PBEsol run on Fe5Ni, slab cut parallel to the (010) plane, ~15 Å thick ({110} of the parent cubic lattice), outermost Fe replaced by Ru (remark: doubtful) finished: electronic density of states near the Fermi level (within about 0.2 eV) = 1.560 states/eV per atom, spin polarization around the Fermi energy = 4.75 %, maximum local spin moment = 1.597 μ_B
HISS run on Ta2WMoP4 [P-6m2, No. 187], (11-20) facet, thickness t = 8.1 Å finished: electronic density of states near the Fermi level (within about 0.2 eV) = 0.525 states/eV per atom
SevenNet-0 (machine-learned potential) run on Ta3Nb2CrC6 [P3m1, No. 156], neutral antisite Ta on the Nb sublattice (site 2 of 2), vs. pure elements, 48 atoms/cell finished: formation energy = -0.26 eV
N12 run on Na3InSb2 [P21/c, No. 14], Sn-on-Sb substitution (site 3 of 4), site fraction 1/16 finished: calculated ε(lowest unoccupied) − ε(highest occupied) = 0.000 eV
r2SCAN run on HfNiAl5 [P4/mmm, No. 123], Sc-on-Hf substitution, site fraction 1/4 finished: electronic density of states near the Fermi level (within about 0.4 eV) = 0.328 states/eV per atom
PBEsol+DMFT run on Ti2Co3Ni [R-3m, No. 166] finished: largest screened d-shell local moment in the paramagnetic phase = 0.251 μ_B, maximum equal-time d-shell moment = 1.639 μ_B
optB88-vdW run on AgAu3Cu2Sn2 [Pm, No. 6] finished: electronic density of states near the Fermi level (within about 0.4 eV) = 0.320 states/eV per atom
HSE06 run on SnGeS2Se2 [P21/m], sheet, 2 layers finished: calculated Eg (direct) = 1.162 eV, harmonic mean of the directional hole effective masses = 0.439 mₑ
r2SCAN run on Ti3TaIn2C2 [P3m1, No. 156], W-on-Ta substitution, site fraction 1/4 finished: substitution energy E_sub = 1.01 eV
r2SCAN run on Sr4HfCoO8 [Cmmm], neutral O interstitial, 28-atom cell finished: largest displacement magnitude among host-lattice atoms = 0.369 Å
LDA run on Ga4Al4As7Sb [Cm, No. 8], neutral Al-site vacancy (site 1 of 4), vs. pure elements, 32 atoms/cell (remark: doubtful: it includes the strain energy of another functional's geometry) finished: formation energy = 3.76 eV
r2SCAN run on Sc8Te3Se5 [Imm2] finished: mass density = 5.264 g/cm3, mean nearest-neighbor separation = 2.747 Å, a = 3.926 Å, b = 26.50 Å, cell parameter along the c axis = 6.898 Å, mean bond length at the Te site for 6-fold coordination = 2.878 Å
r2SCAN run on MgLa2N2 [I4/mmm, No. 139], (101) facet, thickness t = 10.8 Å finished: electron work function = 2.42 eV
PBEsol run on CrIrCo2 [Cmcm], (001) surface, 6.0 Å film (remark: doubtful) finished: γ_surf = 2.84 J/m²
PBEsol run on SnCoGe [F-43m, No. 216] finished: lowest optical phonon frequency at Γ (imaginary shown as negative) = 154.5 cm^-1
rev-vdW-DF2 run on MoSi2C3 [P63mc, No. 186] finished: electronic density of states near the Fermi level (within about 0.4 eV) = 0.314 states/eV per atom
r2SCAN+rVV10 run on LiH2OCl [Pmma, No. 51], S-on-Cl substitution, site fraction 1/8 finished: net μ_spin per cell = 1 μ_B, maximum local spin moment = 0.535 μ_B
PBEsol run on Fe3GaSn2 [P6/mmm], neutral Ga-on-Fe antisite, 36-atom cell (remark: doubtful: the moment doesn't fit the electron count, so bands are partly filled on this k-mesh) finished: calculated ε(lowest unoccupied) − ε(highest occupied) = 0.000 eV
mBEEF run on Co2NiAl [I-4m2, No. 119], (100) facet, thickness t = 9.1 Å (remark: doubtful: it includes the strain energy of another functional's geometry) finished: γ_surf = 2.13 J/m²
HSE06 run on CoNiCu2 [R-3m], (11-20) surface, 4.9 Å film (remark: doubtful: the cells may be in different spin or electronic states, so their differences needn't come from the stated change) finished: net magnetization = 0.72 μB/atom
MS1 run on CaCo2Sn2 [I4/mmm, No. 139], (100) facet, thickness t = 4.2 Å finished: net magnetization = 0.70 μB/atom
vdW-DF-cx run on Co3Ni [P63/mmc] finished: electronic density of states near the Fermi level (within about 0.4 eV) = 0.868 states/eV per atom, spin polarization around the Fermi energy = -54.22 %, maximum local spin moment = 1.630 μ_B
GAM run on HfTiMn2Cu8Ga4 [I4/mmm, No. 139] finished: electronic density of states near the Fermi level (within about 0.4 eV) = 0.334 states/eV per atom, spin polarization around the Fermi energy = 7.19 %, maximum local spin moment = 3.887 μ_B
PET-OMAD-S+D3(BJ) (machine-learned potential) run on hexagonal beta-CuCNS, Sb-on-Cu substitution, site fraction 1/8 finished: substitution energy E_sub = 2.34 eV
HISS run on La2CoSi [R3m, No. 160], (11-20) facet, thickness t = 8.1 Å finished: calculated band gap = 0.00 eV
r2SCAN+SOC run on Cs5F4Cl [C2/m, No. 12] (remark: doubtful: it includes the strain energy of another functional's geometry) finished: enthalpy of formation = -2.71 eV per atom
vdW-DF2 run on ZrRhGa [P-62m, No. 189], (10-10) facet, thickness t = 18.7 Å finished: electron work function = 4.34 eV
r2SCAN+D3(BJ) run on UO2Br [Cmcm, No. 63], two-dimensional (2D) nanosheet, 2 ML finished: CBM depth below vacuum = 5.73 eV
N12 run on NiSn4 [P4/nbm, No. 125] finished: electronic density of states near the Fermi level (within about 0.2 eV) = 0.493 states/eV per atom
r2SCAN run on Cu4Zn2SiGeS8 [Amm2, No. 38] finished: enthalpy of formation = -0.63 eV per atom
PBEsol run on SrZnBiH [P3m1, No. 156], (11-20) facet, thickness t = 6.7 Å finished: γ_surf = 0.61 J/m²
r2SCAN+rVV10 run on Zr2CoNiSb2 [I-42d] finished: enthalpy of formation = -0.74 eV per atom